Calculated properties

formula & case & method & remark & E_th (thermochemical, 0 K) [eV] \\
\hline
the gas-phase dissociative ionization e⁻ + RhOBr → RhO + Br⁺ + 2 e⁻ & - & r2SCAN-D4//ωB97X-D3(BJ) & not checked against measurements & 14.84 \\
gas-phase formation of the bare Fe⁺ ion via e⁻ + Fe(C6H6) → Fe⁺ + C6H6 + 2e⁻ & - & CCSD(T)//ωB97X-D3(BJ) & not checked against measurements; a large triples correction; a ground state's spin is unsure & 8.69 \\
appearance of Br⁺ from gaseous CHCl2Br under electron impact (co-products: CHCl2 + 2 e⁻) & - & ωB97M-V//ωB97X-D3(BJ) & - & 14.15 \\
gas-phase dissociative electron attachment e⁻ + GaCpMe → GaMe + Cp⁻ & - & PBE0-D3(BJ)//ωB97X-D3(BJ) & not checked against measurements & -0.43 \\
gas-phase dissociative electron attachment e⁻ + Co(MeCp)H → Co(MeCp) + H⁻ & - & r2SCAN-D4//ωB97X-D3(BJ) & not checked against measurements & 2.40 \\
the gas-phase dissociative electron attachment e⁻ + ZnEt2(NCMe) → ZnEt(NCMe) + C2H5⁻ & NCMe: acetonitrile & r2SCAN-D4//ωB97X-D3(BJ) & not checked against measurements & 2.93 \\
dissociative electron attachment to gas-phase SiHClI2 yielding I⁻ and SiHClI & - & B2GP-PLYP-D3(BJ)//ωB97X-D3(BJ) & not checked against measurements & 0.12 \\
the gas-phase dissociative ionization e⁻ + PtCl3 → PtCl2⁺ + Cl + 2 e⁻ & - & B2GP-PLYP-D3(BJ)//ωB97X-D3(BJ) & not checked against measurements & 12.33 \\
gas-phase dissociative electron attachment e⁻ + InMe2Br → InMe2 + Br⁻ & - & PBE0-D3(BJ)//ωB97X-D3(BJ) & not checked against measurements & 0.52 \\
gas-phase dissociative ionization e⁻ + RhCp(C4H6) → RhCp + 1,3-C4H6⁺ + 2 e⁻ & ligand: butadiene & B2GP-PLYP-D3(BJ)//ωB97X-D3(BJ) & not checked against measurements & 12.56 \\
the gas-phase dissociative ionization e⁻ + Si(OH)2(OMe)2 → Si(OH)(OMe)2⁺ + OH + 2 e⁻ & - & r2SCAN-D4//ωB97X-D3(BJ) & not checked against measurements & 12.02 \\
gas-phase dissociative electron attachment e⁻ + WOCl4(SMe2) → WOCl4⁻ + Me2S & - & PBE0-D3(BJ)//ωB97X-D3(BJ) & not checked against measurements & -2.82 \\
the gas-phase dissociative electron attachment e⁻ + nBuOH → CH3CH2CH2CHOH + H⁻ & parent molecule: 1-butanol & PBE0-D3(BJ)//ωB97X-D3(BJ) & not checked against measurements & 3.24 \\
gas-phase dissociative electron attachment e⁻ + SiH3(OSiMe3) → SiH3⁻ + OSiMe3 & - & PBE0-D3(BJ)//ωB97X-D3(BJ) & not checked against measurements & 3.92 \\
gas-phase dissociative ionization e⁻ + In(OMe) → In + OCH3⁺ (rearranged) + 2 e⁻ & - & ωB97M-V//ωB97X-D3(BJ) & not checked against measurements & 10.53 \\
the gas-phase dissociative electron attachment e⁻ + RhCp(CO)(PH3) → Rh(CO)(PH3)⁻ + Cp & - & r2SCAN-D4//ωB97X-D3(BJ) & not checked against measurements & 2.04 \\
dissociative electron attachment to gas-phase ZrCl4(C2H4) yielding Cl⁻ and ZrCl3(C2H4) & - & B2GP-PLYP-D3(BJ)//ωB97X-D3(BJ) & not checked against measurements & 0.55 \\
dissociative electron attachment to gas-phase BH(PH3) yielding H⁻ and B(PH3) & - & ωB97M-V//ωB97X-D3(BJ) & not checked against measurements; a ground state's spin is unsure & 3.12 \\
gas-phase dissociative ionization e⁻ + La(SMe)3 → La(SMe)2⁺ + SMe + 2 e⁻ & - & B2GP-PLYP-D3(BJ)//ωB97X-D3(BJ) & not checked against measurements & 9.13 \\
the gas-phase dissociative electron attachment e⁻ + Me2SO → CH3S(O)CH2⁻ + H & parent molecule: dimethyl sulfoxide & PBE0-D3(BJ)//ωB97X-D3(BJ) & not checked against measurements & 2.66 \\
electron-induced cleavage of a free Ta(NH2)3 molecule into neutral Ta(NH2)2, the NH2⁺ fragment ion and 2 outgoing electrons & - & B2GP-PLYP-D3(BJ)//ωB97X-D3(BJ) & not checked against measurements & 15.41 \\
gas-phase EI fragmentation CF3CH2OH + e⁻ → [CF3CH2]⁺ (rearrangement ion) + OH + 2e⁻ & parent molecule: 2,2,2-trifluoroethanol & PBE0-D3(BJ)//ωB97X-D3(BJ) & - & 12.86 \\
gas-phase dissociative electron attachment e⁻ + BCl2(OEt) → BCl2⁻ + OEt & - & CCSD(T)//ωB97X-D3(BJ) & not checked against measurements; a structure keeps a stray imaginary mode & 4.44 \\
the gas-phase dissociative ionization e⁻ + GeH(CF3) → GeH⁺ + CF3 + 2 e⁻ & - & PBE0-D3(BJ)//ωB97X-D3(BJ) & not checked against measurements & 10.40 \\